Computed values

## tetragonal (P42/nmc) Hf0.5Zr0.5O2 with uncompensated vacancies on 3.12% of the O sites, clamped to the polar phase's (001) plane at -2% biaxial strain, in its own lowest orientation, one quasi-random Hf16Zr16O62 cell
r2SCAN+rVV10 results
volume per cation site: 33.00 Å³
mean in-plane stress (positive if tensile): -2.1 GPa